DFT results

Compound & Space group & Case & Theory & Remark & Δρ$_{0}$/c in the dilute limit [μΩ cm per at.%] \\
\hline
PtAl & #198 & off-center N on the Pt site & PBEsol + defect scattering theory & not checked against measurements; only the initial slope, as a whole at.% may add far less; a host atom left its site as it relaxed & 183 \\